Calculated properties

We ran r2SCAN on Ti diffusion along the Σ11 (332)[1-10] symmetric tilt grain boundary in bcc Mo (remark: this method missed its lab check) and found that its E_segr vs the solute in its ground-state site in bulk Mo (<0 = bound) is 0.10 eV.